TiIr₂Al (space group No. 123) was studied in DFT-PBE, where its density ρ equals 13.12 g/cm3, its mean nearest-neighbor separation equals 2.678 Å, its cell parameter a equals 4.128 Å, its lattice parameter c equals 3.412 Å and its average Ir-site bond length (8 nearest neighbors) equals 2.678 Å.
Within DFT-PBE, MoGe (space group No. 198) is found to have a density of states within about 0.2 eV of the Fermi energy of 0.718 states/eV per atom.
MnTe (space group P63/mmc) (at 6 GPa) was studied in revPBE, where its net magnetic moment μ equals 0.00 μB per atom.
Within DFT-PBE, ordered W₀.₂₅Mo₀.₇₅C (space group No. 25) ((001) biaxial strain, ε = +2.4%) is found to have a volume per atom of 10.8 Å^3/atom.
TaNbO₅ (space group No. 6) was studied in PBE0, where its calculated band gap equals 3.78 eV.
KNi₂Se₂ (space group No. 139) ((001) biaxial strain, ε = +2.4%) was studied in DFT-PBE, where its density of states within about 0.2 eV of the Fermi energy equals 1.186 states/eV per atom, its energy relative to the unstrained structure equals 3.860 meV/atom and its ⟨σ∥⟩ (tension positive) equals 1.250 GPa.
Experimentally, HfO2 (monoclinic, P21/c) has a band gap of 6.0 eV (approximate). t-HfO₂ was studied in WC, where its calculated band gap equals 4.58 eV.
Within DFT-PBEsol, Ta₂WGe₃ (space group No. 63) is found to have a density ρ of 12.46 g/cm3, a mean nearest-neighbor separation of 2.551 Å, a cell parameter a of 5.102 Å, a b-axis lattice constant of 15.91 Å, a lattice parameter c of 5.014 Å and an average Ge-site bond length (6 nearest neighbors) of 2.612 Å.